Simulation summary

r2SCAN+rVV10 gives Ho6MnBi2 [P-62m] a states at the Fermi level per eV per atom of its element (Ho 5d) of 0.43, a states at the Fermi level per eV per atom of its element (Mn 3d) of 0.11, a states at the Fermi level per eV per atom of its element (Bi 6s) of 0.004 and a states at the Fermi level per eV per atom of its element (Bi 6p) of 0.050.
r2SCAN+rVV10 shifted to the HSE06 gap predicts that LaP2S7Tl2 [C2/m, #12] has a refractive index at long wavelengths of 2.42, an electronic permittivity of 5.84, a refractive index at 589 nm of 2.54, a birefringence at long wavelengths of 0.131, a birefringence at 589 nm of 0.150 and a Abbe number of 15.
r2SCAN meta-GGA gives B6Co21Ta2 [Fm-3m, #225] a sizes of spin moments (with spin-orbit coupling, Ta) of 0.19 μB and a net spin moment (with spin-orbit coupling) of 24.34 μB per formula unit.
r2SCAN meta-GGA gives CeCrGe3 [P6_3/mmc, #194] a mean Bader charge (Ce) of 1.48 e, a mean Bader charge (Cr) of 0.68 e and a mean Bader charge (Ge) of -0.72 e.
r2SCAN meta-GGA gives YZr2Ir2In3 [Amm2] a mean Bader basin volume (Y) of 14.7 Å³, a mean Bader basin volume (Zr) of 14.5 Å³, a mean Bader basin volume (Ir) of 25.5 Å³ and a mean Bader basin volume (In) of 24.5 Å³.
r2SCAN meta-GGA gives InO6ScTl2 [R3, #146] a mean electron effective mass of 0.27 electron masses.
r2SCAN meta-GGA predicts that In9Mg2Sr3 [Immm, #71] has a unscreened plasma energy of free electrons of 4.13 eV, a least unscreened plasma energy over polarisations of 3.78 eV, a lowest plasmon of 11.12 eV, a plasmonic quality −ε1/ε2 at 633 nm of 0.10, a sunlight absorbed by an opaque piece of 35 % and a daylight through a 10 nm film of 15 %.
r2SCAN meta-GGA predicts that Ge3Ir4La2Nb [P-4m2, #115] has a nearest neighbours (Ir–Ge) of 2.51 Å, a nearest neighbours (Nb–Ir) of 2.57 Å and a nearest neighbours (La–Ge) of 3.25 Å.